crystal  system  theory  remark  result
coherent periodic TiO₂/SnO₂ multilayer in the anatase structure with (001)-oriented layers  period: 1 + 1 cation planes, stress: zero, space group: I-4m2  G0W0@PBEsol on r²SCAN+rVV10 geometries  not checked against measurements  calculated band-gap energy 4.39 eV
polar orthorhombic ZrO₂ (space group 29) with cation-site Ca at 3.12% and compensating O vacancies on 1.56% of the O sublattice  in-plane cell vectors of the polar phase's (001) plane scaled by +2% biaxial strain, own orientation of lowest energy, one special quasi-random Zr₃₁CaO₆₃ cell  LDA  not checked against measurements  calculated band-gap energy (counting any defect levels) 3.49 eV
polar o-Hf₀.₅Zr₀.₅O₂ with 6.25% of the cations replaced by Ti  -3% biaxially strained (001) film, disorder represented by a single Hf₁₅Zr₁₅Ti₂O₆₄ SQS, concerted polarization flip along the tetragonal pathway  HSE06 on r²SCAN+rVV10 geometries  -  calculated band-gap energy (at the transition state) 4.76 eV
monoclinic (P21/c) ZrO2 with Y on 6.25% of the cation sites and Ta on 6.25% of the cation sites  stress-free, one quasi-random Zr28Y2Ta2O64 cell  HSE06  not checked against measurements  calculated band-gap energy (counting any defect levels) 5.15 eV
TiO₂ anatase  (100) film, +1% epitaxial strain, Imma phase  r²SCAN+rVV10  not checked against measurements  calculated band-gap energy 2.57 eV
P21/c-phase ZrO₂ doped with vanadium (12.5% of cation sites), charge-balanced by cation vacancies (3.12% of cation sites)  zero external stress, random alloy modelled by one Zr₂₇V₄O₆₄ SQS  HSE06  not checked against measurements  calculated band-gap energy (counting any defect levels) 3.85 eV
polar orthorhombic ZrO₂ (space group 29) with cation-site In at 6.25% and compensating O vacancies on 1.56% of the O sublattice  stress-free, one SQS (Zr₃₀In₂O₆₃), homogeneous switching, polar layers become spacers and spacers become polar  HSE06 on r²SCAN+rVV10 geometries  -  calculated band-gap energy (at the transition state) 5.12 eV
Co-doped tetragonal (P42/nmc) HfO₂ with Co on 9.38% of cation sites and compensating vacancies on 4.69% of O sites  zero external stress, random alloy modelled by one Hf₂₉Co₃O₆₁ SQS  HSE06  not checked against measurements; the tetragonal cell is distorted, and is tetragonal only on average  calculated band-gap energy (counting any defect levels) 4.38 eV
ZrO₂ in space group Pca2₁ (No. 29)  (111) thin film, -1% biaxial misfit strain, collective polarization reversal with O²⁻ moving across the cation layers, via space group Pbcm  HSE06 on r²SCAN+rVV10 geometries  -  calculated band-gap energy (at the transition state) 5.56 eV
In-doped antipolar orthorhombic Pbca HfO₂ with 6.25% In on the cation sites and 1.56% charge-compensating O vacancies on the O sites  zero external stress, random alloy modelled by one Hf₃₀In₂O₆₃ SQS  HSE06 on r²SCAN+rVV10 geometries  not checked against measurements  calculated band-gap energy (counting any defect levels) 5.26 eV
polar orthorhombic (Pca21) ZrO2 with Y on 6.25% of the cation sites and compensating vacancies on 1.56% of the O sites  stress-free, one quasi-random Zr30Y2O63 cell, uniform polarization reversal through the tetragonal structure  HSE06 on r²SCAN+rVV10 geometries  -  calculated band-gap energy (at the transition state) 5.16 eV
rutile TiO2 with 2 Y for Ti and 1 O vacancy in 8 formula units  lowest arrangement found, (101) film clamped to the lattice of IrO2, space group P1  LDA  not checked against measurements; the rutile cell is partly reconstructed  calculated band-gap energy 2.61 eV
Mg-Ta co-doped wurtzite AlN with 25% Mg and 12.5% Ta on the cation sites  (0001) film, εxx = εyy = +3%, single SQS cell (Al₃₀Mg₁₂Ta₆N₄₈)  HSE06 on r²SCAN+rVV10 geometries  this method missed its lab check  calculated band-gap energy (counting any defect levels) 2.87 eV
w-Al₀.₇₅Sc₀.₂₅N:(Mg,O) with Mg substituting 2.08% of cations and O substituting 2.08% of anions  zero external stress, random alloy modelled by one Al₃₅Sc₁₂MgN₄₇O SQS  HSE06 on r²SCAN+rVV10 geometries  this method missed its lab check  calculated band-gap energy (counting any defect levels) 4.68 eV
rock salt Al0.83Sc0.17N with compensating vacancies on 4.17% of the cation sites and compensating vacancies on 4.17% of the N sites  stress-free, one quasi-random Al38Sc8N46 cell  r2SCAN  the same calculation in HSE06 missed its lab check  calculated band-gap energy (counting any defect levels) 1.91 eV
w-AlN:Cr with Cr at 33.3% of cation sites  zero external stress, random alloy modelled by one Al₃₂Cr₁₆N₄₈ SQS  HSE06 on r²SCAN+rVV10 geometries  this method missed its lab check; a structure has almost no gap, so the k-mesh may be too coarse  calculated band-gap energy (counting any defect levels) 0.74 eV
W-substituted orthorhombic Pca2_1 HfO₂ (W on 12.5% of cation sites) compensated by vacancies on 6.25% of cation sites  unstressed, one Hf₂₆W₄O₆₄ SQS, +P to −P along the lowest unconstrained path located, 32 f.u. switched  HSE06 on r²SCAN+rVV10 geometries  the saddle is unconfirmed  calculated band-gap energy (at the transition state) 4.38 eV
P42/nmc tetragonal ZrO₂ containing 3.12% gadolinium and 3.12% tantalum on the metal sites  zero external stress, random alloy modelled by one Zr₃₀GdTaO₆₄ SQS  HSE06  not checked against measurements; 4f levels left out  calculated band-gap energy (counting any defect levels) 5.64 eV
polar orthorhombic HfO₂ (space group 29) with cation-site Gd at 6.25% and compensating O vacancies on 1.56% of the O sublattice  (111) film, εxx = εyy = -1%, single SQS cell (Hf₃₀Gd₂O₆₃)  r2SCAN  not checked against measurements; 4f levels left out  calculated band-gap energy (counting any defect levels) 3.86 eV
Zn-doped tetragonal (P42/nmc) ZrO₂ with Zn on 3.12% of cation sites and compensating vacancies on 1.56% of O sites  in-plane cell vectors of the polar phase's (001) plane scaled by -2% biaxial strain, own orientation of lowest energy, one special quasi-random Zr₃₁ZnO₆₃ cell  HSE06 on r²SCAN+rVV10 geometries  not checked against measurements  calculated band-gap energy (counting any defect levels) 5.49 eV
zinc and niobium co-doped zinc blende GaN, 33.3 at.% Zn and 16.7 at.% Nb on the cation sublattice  zero external stress, random alloy modelled by one Ga₂₄Zn₁₆Nb₈N₄₈ SQS  HSE06 on r²SCAN+rVV10 geometries  this method missed its lab check  calculated band-gap energy (counting any defect levels) 1.49 eV
Al-substituted rutile TiO₂ (16-f.u. supercell, 2 Al_Ti, 1 oxygen vacancy)  lowest arrangement found, (101) film strained 50% of the way to the lattice of MoO2, space group P1  HSE06 on r²SCAN+rVV10 geometries  not checked against measurements; the rutile cell can't hold a distortion that may lower it; for one orientation of the dopants  calculated band-gap energy 3.61 eV
antipolar orthorhombic (Pbca) HfO2 with Al on 6.25% of the cation sites and compensating vacancies on 1.56% of the O sites  clamped to the polar phase's (001) plane at +3% biaxial strain, in its own lowest orientation, one quasi-random Hf30Al2O63 cell  PBEsol  not checked against measurements  calculated band-gap energy (counting any defect levels) 3.79 eV
wurtzite AlN with Zr on 6.25% of the cation sites and compensating vacancies on 2.08% of the cation sites  (0001) film at +2% biaxial strain, one quasi-random Al44Zr3N48 cell  PBEsol  the same calculation in HSE06 missed its lab check  calculated band-gap energy (counting any defect levels) 2.49 eV
perovskite SrTiO₃ with 1 Ti replaced by Si in a supercell of 4 formula units  P4/m, stress-free  LDA  not checked against measurements  calculated band-gap energy 1.95 eV
Si-doped antipolar orthorhombic HfO₂ (Pbca, 6.25% cation substitution, dopants filling neighboring cation planes one after another, planes normal to the polar-phase b axis)  fully relaxed Hf₃₀Si₂O₆₄ supercell  HSE06 on r²SCAN+rVV10 geometries  not checked against measurements  calculated band-gap energy (counting any defect levels) 5.79 eV
Nd-substituted rutile TiO₂ (8-f.u. supercell, 2 Nd_Ti, 1 oxygen vacancy)  lowest-energy configuration found, zero stress, space group P1  DD-PBE0 on r²SCAN+rVV10 geometries  not checked against measurements; the rutile cell is partly reconstructed; 4f levels left out  calculated band-gap energy 4.48 eV
1L-SnSe₂ on polar 1L-CuInP₂Se₆  cells: √3×√3 on 1×1, rotation: 30°, strained to fit: polar layer, its dipole: away from SnSe₂, its contact side: without Cu  optB86b-vdW  not checked against measurements  calculated band-gap energy 0.65 eV
Sr-Si co-doped wurtzite GaN with 4.17% Sr and 4.17% Si on the cation sites  zero external stress, random alloy modelled by one Ga₄₄Sr₂Si₂N₄₈ SQS  HSE06  this method missed its lab check  calculated band-gap energy (counting any defect levels) 2.93 eV
Sc-doped tetragonal (P42/nmc) ZrO₂ with Sc on 6.25% of cation sites and compensating vacancies on 1.56% of O sites  zero external stress, random alloy modelled by one Zr₃₀Sc₂O₆₃ SQS  HSE06 on r²SCAN+rVV10 geometries  not checked against measurements  calculated band-gap energy (counting any defect levels) 5.59 eV
cation-deficient wurtzite GaN with 6.25% of cation sites vacant to compensate Si on 18.8% of cation sites  unstressed, one Ga₃₆Si₉N₄₈ SQS, +P to −P along the lowest unconstrained path located, 48 f.u. switched  HSE06 on r²SCAN+rVV10 geometries  -  calculated band-gap energy (at the transition state) 3.00 eV
polar orthorhombic (Pca21) HfO2 with Ti on 6.25% of the cation sites  clamped to the polar phase's (001) plane at -1% biaxial strain, in its own lowest orientation, one quasi-random Hf30Ti2O64 cell  HSE06 on r²SCAN+rVV10 geometries  not checked against measurements  calculated band-gap energy (counting any defect levels) 4.70 eV